Calculated properties

At the PET-OMAD-S (machine-learned potential) level, Al3 B3 N5 P1 (space group Amm2, no. 38) (remark: without LO-TO splitting) shows a maximum zone-center phonon frequency (no LO-TO splitting) of 1371 cm^-1.

At the DFT-LDA level, Cs2NaScF6 (space group Fm-3m) (remark: doubtful) shows a direction-averaged hole mass m_h (harmonic mean) of 2.809 m0.

According to DFT (PBEsol), O9 Pb3 Ru2 Sn1 (space group P4/mmm, no. 123) (+4.5% biaxial strain in the (001) plane, other dimensions held) has a density of states within about 0.4 eV of the Fermi energy of 0.397 states/eV per atom, a spin polarization near the Fermi level of -2.94 %, a highest spin moment of any atom of 1.041 Bohr magnetons, a total energy per atom referenced to zero strain of 58.48 meV atom⁻¹ and an average in-plane normal stress (+ tensile, − compressive) of 14.58 GPa.

According to PET-OMat-S (machine-learned potential), Au1 Cu1 Sn2 (space group Pmma, no. 51) (+3% shear strain between [100] and [001]) has a total energy per atom referenced to zero strain of 1.514 meV atom⁻¹ and a τ of 0.717 GPa.

At the DFT (PBE) level, Co3 Ni2 Si10 (space group Immm, no. 71) (-3% biaxial strain in the (100) plane) shows a total energy per atom referenced to zero strain of 25.98 meV atom⁻¹ and an average in-plane normal stress (+ tensile, − compressive) of -11.03 GPa.

According to DFT-LDA, Mn2 O6 Ti1 Zr1 (space group R3, no. 146) (+1.5% biaxial strain in the (0001) plane) has a total magnetic moment per atom of 0.0 μB per atom.

At the PET-OMat-S+D3(BJ) (machine-learned potential) level, In6Ga2Se5S3 (space group Pm) shows an atomic volume of 27 Å³/atom.

According to MACE-MPA-0 (machine-learned potential), Al3 Au2 Co2 In3 (space group Pm, no. 6) (+2.4% biaxial strain in the (001) plane, other dimensions held) has a total energy per atom referenced to zero strain of 14.19 meV atom⁻¹ and an average in-plane normal stress (+ tensile, − compressive) of 4.900 GPa.

According to DFT (PBE), orthorhombic LaScO3 (space group Pnma) (+1% biaxial strain in the (001) plane) has an electron band mass of 1.28 m0.

At the HSE06@PBE level, Be1 S1 Te1 Zn1 (space group Cm, no. 8) (+0.8% biaxial strain in the (001) plane) shows a theoretical electronic band gap of 2.6 eV.

According to DFT (r2SCAN), fluorite-type ScH2 has a density of states within about 0.2 eV of the Fermi energy of 0.222 states/eV per atom and an average v_F of 5.941 10⁵ m/s.

At the PBE0@PBE level, a freestanding sheet of Br2 Pb1 shows a theoretical electronic band gap of 4.3 eV.